According to r2SCAN+rVV10 shifted to the HSE06 gap, MgSc2Br6 in C2/m has a calculated energy difference ΔE (absorption onset minus band gap) of 0.12 eV, a photon energy hν at the 10 per micron onset of direct absorption of 0.99 eV, an absorption coefficient at 589 nm from direct transitions of 5.7 per μm and a photovoltaic efficiency limit of a 0.5 μm film from direct optical transitions of 25.1 %.

According to r2SCAN+rVV10 shifted to the HSE06 gap, K2Ag2ThS4 in C2/m has a calculated energy difference ΔE (absorption onset minus band gap) of 0.50 eV, a photon energy hν at the 10 per micron onset of direct absorption of 3.52 eV, an absorption coefficient at 589 nm from direct transitions of 0.00 per μm and a photovoltaic efficiency limit of a 0.5 μm film from direct optical transitions of 6.5 %.

According to r2SCAN+U shifted to the HSE06 gap, MnTiV4O12 in C2 has a calculated energy difference ΔE (absorption onset minus band gap) of 0.17 eV, a photon energy hν at the 10 per micron onset of direct absorption of 3.03 eV, an absorption coefficient at 589 nm from direct transitions of 0.00 per μm and a photovoltaic efficiency limit of a 0.5 μm film from direct optical transitions of 14.8 %.

At the r2SCAN+rVV10 shifted to the HSE06 gap level, CsGdTe4 in P4/nbm shows a calculated energy difference ΔE (absorption onset minus band gap) of 0.96 eV, a photon energy hν at the 10 per micron onset of direct absorption of 1.89 eV, an absorption coefficient at 589 nm from direct transitions of 16 per μm and a photovoltaic efficiency limit of a 0.5 μm film from direct optical transitions of 11.7 %.

According to r2SCAN+rVV10 shifted to the HSE06 gap, ZnMnIn4S8 in Cm has a calculated energy difference ΔE (absorption onset minus band gap) of 0.90 eV, a photon energy hν at the 10 per micron onset of direct absorption of 3.27 eV, an absorption coefficient at 589 nm from direct transitions of 0.079 per μm and a photovoltaic efficiency limit of a 0.5 μm film from direct optical transitions of 8.2 %.

At the r2SCAN+rVV10 shifted to the HSE06 gap level, TlBiTeSe in R3m shows a calculated energy difference ΔE (absorption onset minus band gap) of 0.47 eV, a photon energy hν at the 10 per micron onset of direct absorption of 1.63 eV, an absorption coefficient at 589 nm from direct transitions of 39 per μm and a photovoltaic efficiency limit of a 0.5 μm film from direct optical transitions of 16.3 %.

At the r2SCAN+U shifted to the HSE06 gap level, AcCoIrO6 in P312 shows a calculated energy difference ΔE (absorption onset minus band gap) of 0.30 eV, a photon energy hν at the 10 per micron onset of direct absorption of 2.21 eV, an absorption coefficient at 589 nm from direct transitions of 0.78 per μm and a photovoltaic efficiency limit of a 0.5 μm film from direct optical transitions of 18.3 %.

According to r2SCAN shifted to the HSE06 gap, YSc3Se6 in P21/m has a calculated energy difference ΔE (absorption onset minus band gap) of 0.54 eV, a photon energy hν at the 10 per micron onset of direct absorption of 2.63 eV, an absorption coefficient at 589 nm from direct transitions of 3.7 per μm and a photovoltaic efficiency limit of a 0.5 μm film from direct optical transitions of 21.2 %.

At the r2SCAN+rVV10 shifted to the HSE06 gap level, Ba3Sr3Bi2N2 in P63/mmc shows a calculated energy difference ΔE (absorption onset minus band gap) of 0.14 eV, a photon energy hν at the 10 per micron onset of direct absorption of 1.88 eV, an absorption coefficient at 589 nm from direct transitions of 14 per μm and a photovoltaic efficiency limit of a 0.5 μm film from direct optical transitions of 30.0 %.

At the r2SCAN+rVV10 shifted to the HSE06 gap level, C16H17N3O4 in P-1 shows a calculated energy difference ΔE (absorption onset minus band gap) of 0.00 eV, a photon energy hν at the 10 per micron onset of direct absorption of 2.60 eV, an absorption coefficient at 589 nm from direct transitions of 0.00 per μm and a photovoltaic efficiency limit of a 0.5 μm film from direct optical transitions of 10.5 %.

At the r2SCAN shifted to the HSE06 gap level, SrGeP2 in I-42d shows a calculated energy difference ΔE (absorption onset minus band gap) of 1.02 eV, a photon energy hν at the 10 per micron onset of direct absorption of 2.69 eV, an absorption coefficient at 589 nm from direct transitions of 0.025 per μm and a photovoltaic efficiency limit of a 0.5 μm film from direct optical transitions of 8.0 %.

At the r2SCAN shifted to the HSE06 gap level, ZnP in Pbca shows a calculated energy difference ΔE (absorption onset minus band gap) of 0.42 eV, a photon energy hν at the 10 per micron onset of direct absorption of 2.46 eV, an absorption coefficient at 589 nm from direct transitions of 3.7 per μm and a photovoltaic efficiency limit of a 0.5 μm film from direct optical transitions of 18.5 %.

According to r2SCAN+U shifted to the HSE06 gap, Al4VO7 in Cmcm has a calculated energy difference ΔE (absorption onset minus band gap) of 0.92 eV, a photon energy hν at the 10 per micron onset of direct absorption of 6.74 eV, an absorption coefficient at 589 nm from direct transitions of 0.00 per μm and a photovoltaic efficiency limit of a 0.5 μm film from direct optical transitions of 2.7 %.

According to r2SCAN+rVV10 shifted to the HSE06 gap, bulk Janus 3R-MoSeS has a calculated energy difference ΔE (absorption onset minus band gap) of 0.64 eV, a photon energy hν at the 10 per micron onset of direct absorption of 2.03 eV, an absorption coefficient at 589 nm from direct transitions of 14 per μm and a photovoltaic efficiency limit of a 0.5 μm film from direct optical transitions of 13.9 %.

According to r2SCAN+rVV10 shifted to the HSE06 gap, Ba6AuP3 in P21/m has a calculated energy difference ΔE (absorption onset minus band gap) of 0.09 eV, a photon energy hν at the 10 per micron onset of direct absorption of 0.54 eV, an absorption coefficient at 589 nm from direct transitions of 23 per μm and a photovoltaic efficiency limit of a 0.5 μm film from direct optical transitions of 1.9 %.

At the r2SCAN shifted to the HSE06 gap level, Na2CaCdAs2 in Pmc21 shows a calculated energy difference ΔE (absorption onset minus band gap) of 0.14 eV, a photon energy hν at the 10 per micron onset of direct absorption of 2.22 eV, an absorption coefficient at 589 nm from direct transitions of 8.3 per μm and a photovoltaic efficiency limit of a 0.5 μm film from direct optical transitions of 24.2 %.